interstitial hydrogen near the interface between GeO2 and Ge(110), 5.6 Å into the amorphous GeO2 from interface 2, bonded to 1 O at charge +1, bonded to 1 O at charge -1
functional: HISS
remark: one site in one model; shallow levels aren't counted; its rebonding leaves an atom further out short of a bond; the H stays a proton, with its electrons on the stack's own atoms
stable charge with the Fermi level at the VBM of Ge: 1 e
stable charge with the Fermi level at the CBM of Ge: -1 e